Simulation summary

formula	space group	case	theory	mean distance from N to 4 Cu neighbours (for the defect's N) [Å]
Cu2O	Pn-3m	N on O's site, charge -1, Td symmetry	RPBE at r2SCAN's lattice	1.803